{"compound": "gas-phase ion-pair formation e⁻ + TiH(vinyl)3 → TiH(vinyl)2⁺ + C2H3⁻ + e⁻", "method": "CCSD(T)//ωB97X-D3(BJ)", "remark": "not checked against measurements; some of this molecule's thresholds have a large triples correction", "thermochemical threshold at 0 K [eV]": 9.07}
{"compound": "otherwise clean (10-10)-oriented InN surface", "system": "reaction H2O(g) + CH3* → OH* + CH4(g) (exchange with a surface group; the molecule's H atom bonds to the surface group's C atom, and the rest of the molecule stays on the surface) at a surface In atom, co-adsorbed H on an adjacent N, slab supercell with 1.61 nm² surface area per side", "method": "RPBE//r2SCAN+rVV10", "remark": "not checked against measurements", "E_a (relative to the adsorbed state) [eV]": 0.91, "apparent activation energy (TS relative to the separated reactants) [eV]": 0.52, "reverse reaction barrier relative to the adsorbed product state [eV]": 1.05}
{"compound": "zinc oxide", "space_group": "P6_3mc, no. 186", "system": "V_Zn at the perfect basal screw dislocation, Burgers vector 1/3⟨11-20⟩, line along ⟨11-20⟩, core structure: shuffle set, in the middle of a six-membered ring, one defect per 12.9 Å of line", "method": "r²SCAN", "remark": "this method missed its lab check in Si", "defect–dislocation binding energy at E_F = E_V + 0.01 eV, positive for attraction [eV]": 0.90, "defect–dislocation binding energy at E_F = E_V + 1.19 eV, positive for attraction [eV]": 0.94}
{"compound": "In-Zn-O in the amorphous phase (In:Zn at. ratio 5:1)", "system": "O atom (bonded to 4 In; 3.96 Å from the defect) at two interstitial H from a split H2 (charge 0; as one H on metal and a hydroxyl; the metals nearest to either H are In at 1.8 Å, Zn at 2.3 Å, In at 2.6 Å, In at 2.8 Å and In at 3.2 Å)", "method": "HSE06 on r2SCAN geometries", "remark": "such values missed their lab check; a learned potential made the glass", "C_Q(¹⁷O) [MHz]": 2.02}